{"formula": "GePb₂SiC₃Sn", "sg": "P1", "xc": "PET-OMAD-S (machine-learned potential)", "formation energy per atom [eV per atom]": 0.8}
{"formula": "alpha-GeSe", "sg": "Pnma", "xc": "MACE-MPA-0 (machine-learned potential)", "remark": "doubtful: it includes the strain energy of another functional's geometry", "formation energy per atom [eV per atom]": -0.2, "experimental value": "formation enthalpy = -50.3 kJ/mol (298.15 K, fluorine combustion calorimetry)"}
{"formula": "GeSi₃", "sg": "R3m", "xc": "SevenNet-l3i5 (machine-learned potential)", "formation energy per atom [eV per atom]": 0.0}
{"formula": "TiSnPt2S2Se6", "sg": "Cm", "xc": "LAK", "remark": "doubtful: it includes the strain energy of another functional's geometry", "formation energy per atom [eV per atom]": -0.6}
{"formula": "Ca2Cd6SiGe", "sg": "P4mm", "xc": "PET-MAD-S 1.6 (machine-learned potential)", "formation energy per atom [eV per atom]": -0.2}
{"formula": "Cd₂Zn₃S₅", "sg": "R3m", "xc": "AM05", "formation energy per atom [eV per atom]": -0.6}
{"formula": "HfTaV4", "sg": "R-3m", "xc": "PET-MAD-S 1.6 (machine-learned potential)", "formation energy per atom [eV per atom]": 0.0}
{"formula": "CuAgIn₂S₄", "sg": "Ama2", "xc": "GGA-PBEsol", "formation energy per atom [eV per atom]": -0.4}
{"formula": "ZrTiN2", "sg": "Pmmn", "xc": "SevenNet-0 (machine-learned potential)", "formation energy per atom [eV per atom]": -1.7}
{"formula": "Ga₃AsN₂", "sg": "I4̄m2", "xc": "MACE-MPA-0 (machine-learned potential)", "remark": "doubtful: it relaxed to a cell whose proportions differ from the given one's by over 8%", "formation energy per atom [eV per atom]": -0.2}
{"formula": "GeSiO₄", "sg": "P2₁/c", "xc": "SevenNet-0+D3(BJ) (machine-learned potential)", "formation energy per atom [eV per atom]": -2.2}
{"formula": "Ta₂VMn₃Sn₂", "sg": "Amm2", "xc": "PET-OMat-S (machine-learned potential)", "formation energy per atom [eV per atom]": 0.1}